{"formula": "InGaZnO₄ with an amorphous structure", "case": "O atom (bonded to 2 In and 1 Zn at 1.89 to 2.12 Å), quenched, defect-free, sample ID 6", "xc": "r²SCAN", "remark": "such values missed their lab check; a learned potential made the glass", "¹⁷O NMR quadrupolar coupling parameter C_Q [MHz]": -4.02, "electric-field-gradient (EFG) asymmetry η": 0.85}